At the r2SCAN level, the bound H–vacancy pair, with the vacancy on the Nb site, in niobium disilicide (NbSi₂) (space group P6₂22) (H coordinated by 2 Si and 1 Nb) shows a vibrational energy ħω of H in the fixed host (lowest of three modes) of 90 meV, a vibrational energy ħω of H in the fixed host (middle of three modes) of 101 meV and a vibrational energy ħω of H in the fixed host (highest of three modes) of 169 meV.